First-principles data

Q: What does LAK give for substitutional Mg_Hf in the a-HfO2-based stack between TiN(001) electrodes, O excess 5.2 nm⁻² (3.1 Å from the electrode's outer plane at interface 1, in the amorphous HfO2, at a site bonded to 1 N + 7 O, 8.6×10¹³ per cm²) (remark: one site in one model; includes a wider rearrangement of the stack; not checked against measurements)?
A: The formation energy at the electrode's Fermi level (against hcp Mg and hcp Hf) is 2.63 eV.